formula	space group	system	functional	average first-shell bond length around the Al site [Å]
Al3W2Mo	P2/m	-	r²SCAN	2.864
BaAl3Si	I4mm	fixed BaGa3Si cell	r²SCAN	2.648